Simulation summary

- ordered NaNbSe₁.₅S₀.₅ (P3m1, no. 156), neutral Se vacancy (site 3 of 3), 32 atoms per supercell, pure elements as reference: PBEsol E_form 3.73 eV